First-principles data

## monoclinic PbSi3C3Sn (Pm), -2% biaxial strain in the (001) plane
r²SCAN results
remark: without LO-TO splitting
highest-frequency Γ mode without LO–TO splitting: 892 1/cm